DFT results

Q: What does DFT (r2SCAN) give for MoMg₃O₆ in R3, #146?
A: The temperature coefficient of the conduction band edge at 300 K (fixed lattice) is -0.30 meV/K, the CBM ZPR (fixed lattice) is -337 meV and the fixed-lattice ΔE_CBM(300 K) is -374 meV.